Simulation summary

K$_4$ScPa$_3$Te$_8$ [R-3m] by r²SCAN+rVV10 → K 3p PDOS per atom integrated over occupied states 6.0, potassium 3p band centre (filled states only, valence band top at zero) -15.27 eV, Sc 3d PDOS per atom integrated over occupied states 1.7, scandium 3d band centre (filled states only, valence band top at zero) -3.02 eV, Pa 6d PDOS per atom integrated over occupied states 2.6, Pa 5f PDOS per atom integrated over occupied states 1.9
Cs$_2$PdC$_2$ [P-3m1] by r²SCAN → Cs 5p PDOS per atom integrated over occupied states 6.0, cesium 5p band centre (filled states only, valence band top at zero) -9.22 eV, Pd 4d PDOS per atom integrated over occupied states 9.3, palladium 4d band centre (filled states only, valence band top at zero) -1.52 eV, C 2p PDOS per atom integrated over occupied states 3.3, carbon 2p band centre (filled states only, valence band top at zero) -3.13 eV